gaseous Ge(GeH3)Cl3, name: trichloro(germyl)germane; binary-encounter-Bethe (BEB) theory on G0W0 levels//ωB97X-D3(BJ) (remark: this method missed its lab check); peak electron-impact total ionization cross section (TICS) 18.0 Å²
Ru(0001), with a quarter layer of O in hcp hollows (2×2), C atom (in C14H17Ru; bonded to H, 2 C and Ru; one of 7 alike) of the adsorbed product of the step Ru(EtCp)2 → C14H17Ru* + H* (Ru(EtCp)2 dissociates at a C-H bond of an ethyl's CH3), coverage 0.99 per nm²; r2SCAN ΔSCF on r2SCAN+rVV10 geometries (remark: not checked against measurements; the product may have lower forms); core-level C 1s binding-energy shift (relative to C bonded to H, 2 C and Ru in gaseous Ru(EtCp)2, the lower in binding energy of 2 such, after adding the adsorbate-free surface's work function) -0.22 eV; initial-state part of the C 1s shift (relative to C bonded to H, 2 C and Ru in gaseous Ru(EtCp)2, the lower in binding energy of 2 such, after adding the adsorbate-free surface's work function) 1.43 eV; final-state (screening) part of the C 1s shift (relative to C bonded to H, 2 C and Ru in gaseous Ru(EtCp)2, the lower in binding energy of 2 such, after adding the adsorbate-free surface's work function) -1.65 eV
bare hexagonal La2O3(0001), C atom (in C5H7O2; bonded to H and 2 C) of reacted acetylacetone (enol) (split into C5H7O2 (on La) and H (on O)), coverage 0.83 per nm²; r2SCAN ΔSCF on r2SCAN+rVV10 geometries (remark: its lab check passed, but had no case like this; other products may be lower; a little less sure, as it converged slowly); EB(C 1s) (adsorbate-free surface E_vac = 0, calibrated to one experimental line) 289.04 eV
GaAs, antisite gallium on the arsenic sublattice neighboring antisite gallium on the arsenic sublattice, charge +1, spin 1/2, about Cs symmetry, nucleus: Ga with 2 As at 2.42 Å and 2 Ga at 2.43 to 2.63 Å, 2.63 Å from the atom with the most spin; PBEsol on HSE06 geometries (remark: the ground state is unsure; the isotropic part lacks core polarization); ⁶⁹Ga isotropic hyperfine coupling -25.7 MHz; ⁶⁹Ga anisotropic hyperfine parameter b (A∥ = a + 2b) -1.07 MHz